Crystal  Space group  Case  Theory  Remark  Result
gaseous OsOF3⁺  -  triplet, cation of: trifluorooxoosmium  ωB97X-D3(BJ)  -  Hirshfeld charge on Os 1.17 e; Hirshfeld charge on O -0.03 e; Hirshfeld charge q(F) per atom -0.05 e; spin population (Hirshfeld) of the osmium atom 1.32; spin population (Hirshfeld) of the oxygen atom 0.19; Hirshfeld atomic spin population of each F 0.18
process e⁻ + AlH2(SiH3) → AlH2 + SiH3⁻ (dissociative attachment, gas phase)  -  -  r²SCAN-D4//ωB97X-D3(BJ)  not checked against measurements  thermochemical threshold at 0 K 1.47 eV
HfO2 (polar orthorhombic, No. 29) doped with In and Nb on 3.12% and 3.12% of the cation sites respectively  -  no applied stress, random alloy modelled by one Hf30InNbO64 SQS, single-domain, axis convention: 1 the longest axis, 3 parallel to P on the fluorite-referenced branch  r2SCAN meta-GGA  not checked against measurements  elastic stiffness constant C44 95 GPa; elastic stiffness constant C55 90 GPa; elastic stiffness constant C66 133 GPa
Al(CH3CH(CH2)CH3)F2 adsorbed on Al/Rh-terminated RhAl(110)  -  -  RPBE//rev-vdW-DF2  the same calculation in rev-vdW-DF2 missed its lab check  surface binding energy of the adsorbate, E_b (negative if bound) -1.00 eV; formation energy w.r.t. Al(s) + CH4(g) + HF(g) + H2(g) -0.39 eV
intermediate in the gas-phase ligand-exchange reaction CuCl + Al(C2H5)3 → Cu(C2H5) + Al(C2H5)2Cl  -  singlet spin state, old bonds retained alongside the new  ωB97X-D3(BJ)  -  r_Cu–Cl (bond cleaved in the reaction) 2.22 Å; MBO(Cu–Cl) for the bond broken during the reaction 0.63; r_Al–C (bond cleaved in the reaction) 2.31 Å; MBO(Al–C) for the bond broken during the reaction 0.39; Cu–C separation for the bond created by the reaction 2.01 Å; Cu-C Mayer bond order (bond formed by the reaction) 0.70
gas-phase dissociative ionization e⁻ + SiH2(NMe3) → SiH2 + NMe3⁺ + 2 e⁻  -  -  PBE0-D3(BJ)//ωB97X-D3(BJ)  not checked against measurements  thermochemical threshold at 0 K 9.02 eV
scandium substituting for gallium at the 180-degree domain wall on (10-10) in wurtzite GaN  -  zigzag-type IDB*, defect charge state 0, defect coverage of one per 99 Å² of wall  PBEsol on r²SCAN+rVV10 geometries  not checked against measurements  defect–wall interaction energy, with attraction counted as positive 0.120 eV; energy difference between the two domains (absolute value) 0.000 eV
zinc blende GaN co-doped with 33.3% Mg and 16.7% Nb on the cation sites  -  zero external stress, random alloy modelled by one Ga24Mg16Nb8N48 SQS  r2SCAN meta-GGA  not checked against measurements  unit-cell dimension a 4.629 Å
monoclinic HfO2  P21/c  Cd on Hf's site, net spin 0 μB at charge 0 and 1 μB at charge -1  DD-r²SCAN  a lower electronic state was found; one charge is never the lowest (negative U); one vibration describes it poorly; the host also self-traps holes; from an extrapolated curve; such barriers missed their lab check, and real ones can be far lower  Marcus barrier for hole capture in charge state -1 0.22 eV
the reaction CH3C(CH2)N* → CH3CCH2* + N* on Al-terminated θ-CuAl2(001)  -  -  rev-vdW-DF2  -  C-N bond length in the transition state (breaking bond) 2.35 Å; transition-state imaginary-mode wavenumber with immobile slab atoms, sign dropped 116 cm⁻¹; net adsorbate charge at the transition state from Bader analysis -3.08 e; ZPE difference between transition state and initial state -0.09 eV
gaseous YI⁻  -  doublet, anion of: yttrium monoiodide  ωB97X-D3(BJ)  -  zero-point vibrational energy (ZPVE) 0.011 eV; ω_harm 180 cm⁻¹
GaN (wurtzite, compensated vacancies, cation sites 2.08% vacant, N sites 2.08% vacant)  -  homogeneous ferroelectric switching via the layered hexagonal (h-BN-like) state, Ga47N47 supercell, zero external stress  HSE06 on r²SCAN+rVV10 geometries  not checked against measurements  polarisation switching barrier 420.0 meV per formula unit
clean alpha-Al2O3 (0001)  -  ordered monolayer of the phosphonic acid C8H19O3P (R-PO(OH)2 → RPO3H* + H*, R = octyl, H* on a surface anion), coverage 2.56 molecules nm⁻², 1 per surface cell  rev-vdW-DF2  not checked against measurements; protons moved, so the layer isn't quite the equation's product; includes a rearrangement of the surface  monolayer formation energy per molecule from the uncoated substrate and the vapor (negative values favorable) -4.82 eV; reaction energy per unit area relative to the uncoated surface and gas-phase molecules (negative = favorable) -12.3 eV/nm²
fluorinated (-111)-oriented slab of monoclinic ZrO2 with 18.0 × 10¹⁴ fluorine atoms per cm²  -  ligand transfer F* + AlCl3 → Cl* + AlFCl2, which hands Cl to a top Zr atom (originally bonded to 5 F and 3 O), surface area of 1.33 nm² per cell  r²SCAN+rVV10  not checked against measurements; the starting site has a lower form; the surface is metastable, as it has a lower form  adsorption energy of the reactant in the initial state, negative when bound -1.50 eV; ΔE_rxn (separated reactants → separated products) 0.17 eV; reaction energy to the adsorbed products, referenced to the separated reactants, excluding desorption -0.81 eV; desorption energy of the product molecule 0.98 eV
amorphous InGaZnO4 (a-InGaZnO4)  -  O atom (bonded to 1 In and 3 Zn; 2.71 Å from the defect) at an O vacancy holding one H (charge +1; as H on metal; the missing O was bonded to 2 Ga and 1 Zn; nearest metals Zn at 2.2 Å, Ga at 2.2 Å, Ga at 2.4 Å, Zn at 2.8 Å and Ga at 3.2 Å)  LAK on r²SCAN geometries  such values missed their lab check; a learned potential made the glass  oxygen-17 quadrupolar coupling C_Q -2.76 MHz
the reaction Al(C2H5)Cl* → AlCl* + C2H5* on Al-terminated RuAl(100)  -  -  r²SCAN+rVV10//rev-vdW-DF2  this method puts whole depositions too far uphill  ΔE_r (each adsorbed species calculated separately) 0.65 eV
GaSb  F-43m  Se on Sb's site at the intrinsic stacking fault on (111), charge +1  r2SCAN meta-GGA  not checked against measurements  dopant segregation energy at the site closest to the fault plane, taken from the side of the polar fault with the lower dopant energy, negative values meaning segregation is favored -0.009 eV
Pd2Si  P-62m  Si vacancy, site of multiplicity 2 and symmetry -6..  r²SCAN + dilute-defect thermodynamics  this method missed its lab check on diffusion in compounds; the crystal distorts easily, so it may depend on the cell  apparent defect formation energy at 300 °C, stoichiometric composition 1.47 eV; E_f^eff (300 °C, 0.2 at.% excess Pd) 0.43 eV; E_f^eff (300 °C, 0.2 at.% excess Si) 2.09 eV
Si (elemental silicon)  -  substitutional Zn (Zn_{Si}), charge -1, spin 1/2, about Cs symmetry, nucleus: Zn with 4 Si at 2.35 to 2.50 Å, part of the defect, 2.5 Å from the atom with the most spin  PBEsol on HSE06 geometries  the isotropic part lacks core polarization  ⁶⁷Zn isotropic hyperfine interaction A_iso -1.70 MHz; axial hyperfine parameter b(⁶⁷Zn) (where A∥ = a + 2b) 7.75 MHz
Zn/Ti co-substituted wurtzite Al0.67Sc0.33N with cation-site fractions of 4.17% Zn and 4.17% Ti  -  zero external stress, random alloy modelled by one Al28Sc16Ti2Zn2N48 SQS  r²SCAN+rVV10  -  c-axis longitudinal speed of sound under open-circuit conditions 8.44 km s⁻¹
gas-phase reaction SiCl3OH → SiCl2O + HCl  -  -  r²SCAN-D4//PBE0-D3(BJ)  not checked against measurements  Δ_rH(298 K) 280.5 kJ/mol
aniline adsorbed on a free monolayer of MoS2, with one top S in 16 missing  -  coverage 0.72 × 10¹⁴ cm⁻², molecular state  RPBE-D3//r²SCAN+rVV10  not checked against measurements  adsorption energy, negative when adsorption is favourable -0.67 eV
Si(SiH3)2(OH)-GeH3 + H2O2 reaction in water (Si–Ge bond oxidation, cluster model of SiGe)  -  stepwise oxidative pathway, 1 M etchant, 3 added explicit waters  r²SCAN-D4/SMD//B3LYP-D4  this method missed its lab check; ωB97M-V's barriers for Ge and SiGe are far above those from measured etch rates  Δ‡G at 25 °C (greatest increase from the reactants or any preceding local minimum) 63.5 kJ/mol; log10 of the Eyring rate constant per bond (s⁻¹) at 25 °C and 1 M etchant 1.7
C-type yttrium(III) oxide  -  substitutional Sn impurity at the Y site (Sn_{Y}), 8a site, 6 O neighbors at an average distance of 2.28 Å, Δμ_Sn = 0 eV and Δμ_Y = 0 eV relative to the elemental phases  r²SCAN with HSE06 band edges  not checked against measurements  formation energy (charge +1, Fermi level at VBM) 2.51 eV; formation energy (charge 0, Fermi level at VBM) 6.92 eV; formation energy (charge -1, Fermi level at VBM) 10.54 eV; formation energy (charge -2, Fermi level at VBM) 15.89 eV; formation energy (charge -3, Fermi level at VBM) 21.35 eV; formation energy with the Fermi level at midgap 5.34 eV
a-SiO2 with an OH site density of 4.1 sites/nm²  -  reaction O-H* + Hf(OiPr)4 → O-Hf(OiPr)3* + iPrOH (Hf(OiPr)4 = tetraisopropoxohafnium), 1.45 nm² surface unit cell, gas-phase pressure of 10 Pa  transition-state theory on r²SCAN+rVV10  this method missed its lab check on sticking probabilities; a lower path may exist; one patch of a glass that a learned potential made; the slab has a lower form  lg(r_net / s⁻¹) per site, competing pathways excluded, T = 150 °C 4.1; lg(r_net / s⁻¹) per site, competing pathways excluded, T = 250 °C 4.1; lg(r_net / s⁻¹) per site, competing pathways excluded, T = 350 °C 4.0; lg(r_net / s⁻¹) per site, competing pathways excluded, T = 450 °C 3.7
zinc-blende InP  F-43m  Gd on In's site, neutral  PBEsol (partly with r²SCAN force constants) + T-matrix and Boltzmann transport  the same calculation in r2SCAN missed its lab check  lattice heat conductivity for 1 × 10¹⁷ defects per cubic centimetre at room temperature 50.6 W m⁻¹ K⁻¹; lattice thermal conductivity at room temperature for a defect concentration of 1 × 10¹⁸ cm⁻³ 47.1 W m⁻¹ K⁻¹; lattice heat conductivity for 1 × 10¹⁹ defects per cubic centimeter at room temperature 34.4 W m⁻¹ K⁻¹; phononic thermal conductivity at room temperature with 1 × 10²⁰ defects per cubic centimeter 19.2 W m⁻¹ K⁻¹; lattice thermal conductivity κ_L (300 K, 1e21 defects/cm³) 8.60 W m⁻¹ K⁻¹
O-precovered Ru(0001) (0.25 ML, hcp sites, 2×2)  -  C atom (in CH3In; bonded to 3 H and In) of reacted InMe3 (split into CH3In (on Ru) and 2 × CH3 (on Ru)), 0.99 nm⁻² coverage  r²SCAN ΔSCF on r²SCAN+rVV10 geometries  its lab check passed, but had no case like this; other products may be lower  C 1s binding energy (referenced to the Fermi level, calibrated to one measured line) 283.76 eV
cleavage of the WF2–NH2 bond in gas-phase WF2(NH2)  -  -  ωB97M-V//ωB97X-D3(BJ)  not checked against measurements; a ground state's spin is unsure  D_0 3.73 eV
C54 titanium disilicide  -  substitutional Sb impurity at the Si site (Sb_{Si})  DFT (PBEsol)  not checked against measurements  V_rel 9.4 Å^3; slope of the defect formation energy versus biaxial strain in the (001) plane (tensile positive) -155 meV/%; ∂E_form/∂ε for [100] uniaxial loading with free lateral relaxation, tensile strain positive -72 meV/%
β-trisilicon tetranitride  P63/m  substitutional Ti impurity at the Si site (Ti_{Si}), defect charge q = 0, n_def = 1 × 10^20 cm^-3, orientation-averaged  r²SCAN + T-matrix and Boltzmann transport  this method missed its lab check; this method makes the pure crystal's conductivity far too high  lattice thermal conductivity κ_L at room temperature in the mass-only approximation for defect scattering 169 W m⁻¹ K⁻¹; κ_L (300 K, defect IFC perturbation only) 127 W m⁻¹ K⁻¹
single gas-phase pair of neutral Fe and Hg atoms  -  lowest state identified, negative values mean the mercury end is negative  scalar-relativistic r²SCAN  -  μ(R = 0.8 Å) -0.09 D; μ(R = 0.9 Å) 0.30 D; μ(R = 1 Å) 0.20 D; μ(R = 1.1 Å) 1.33 D; μ(R = 1.2 Å) 0.58 D; μ(R = 1.3 Å) -0.05 D
a-SiBCN containing 8 at.% H (Si28B24N54C8H10 cell)  -  reaction Si-C + H2O → Si-OH + H-C of one molecule with one Si-C bond, at one 1.97 Å bond picked for a low product, with the attacked Si bonded to 3 N and 1 C, and the leaving C to 4 Si at angles of 94°, 115° and 116° to the bond  r²SCAN+rVV10  this method missed its lab check on reaction energies; the glass is a bond-switching model; other bonds change too; this glass's gap and easiest reactions may be those of defects; the molecule splits at another bond first  net reaction energy E_rxn (reference: molecule in vacuum and empty glass matrix, negative values favorable) -1.57 eV